A Pt atom occupying an Ir lattice site in K2NaIrH6 [Fm-3m] (on 1 of 4 sublattice sites) was studied in DFT (PBEsol), where its ΔE_sub equals 0.7 eV.
Au2Zn3 [P-3m1] was studied in PET-MAD-S 1.6 (machine-learned potential), where its volume equals 17 Å^3/atom.
TaTi2SiC4(11-20) [P3m1] (d_slab = 8.2 Å) was studied in HSE06 hybrid DFT, where its vacuum work function equals 3.5 eV.
Within r2SCAN+SOC, Zr2AlSi2 [Immm] (remark: doubtful: it includes the strain energy of another functional's geometry) is found to have a formation energy of -0.8 eV/atom.
Within r2SCAN meta-GGA, AlSnS2(11-20) [R-3m] (d_slab = 3.5 Å) is found to have a mean nearest-neighbour distance of 2.413 angstrom, a slab thickness between the outermost nuclei of 2.254 angstrom and a separation of the closest pair of atoms of 2.260 angstrom.
Within OFR2, Sc14Hf14Ir19Pd2 [P1] (far pair) is found to have an average DOS within approximately ±0.4 eV of the Fermi level of 0.408 states/eV per atom.
In2Al(001) [C2/c] (d_slab = 8.9 Å) was studied in r2SCAN+D3(BJ)-ATM+SOC, where its vacuum work function equals 4.0 eV.
Within r2SCAN meta-GGA, Ga2Al(001) [P4/mmm] (d_slab = 6.1 Å) is found to have an average DOS within approximately ±0.2 eV of the Fermi level of 0.429 states/eV per atom.